Compound & Space group & System & Functional & Remark & Result \\
\hline
GaAl2As3 & I-4m2, #119 & at 1 GPa & DFT (PBEsol) & - & lowest zone-centre optic mode frequency (negative when imaginary) 75.67 cm-1; average κL at 300 K 36.20 W m⁻¹ K⁻¹; lattice contribution to the thermal conductivity normal to the c axis at 300 K 40.00 W m⁻¹ K⁻¹; isotopically pure lattice thermal conductivity κ_pure at 300 K, averaged over x, y and z 36.51 W m⁻¹ K⁻¹ \\
HfZrC & P3m1, #156 & - & r2SCAN meta-GGA & - & E_form -0.7 eV atom⁻¹ \\
LuHfGe4 & Pm & - & PET-OMAD-S (machine-learned potential) & - & lowest zone-centre optic mode frequency (negative when imaginary) 81.82 cm-1 \\
Al5Ga3O12 & P1 & - & DFT (PBEsol) & doubtful: the cell isn't fully relaxed & static dielectric constant 14 \\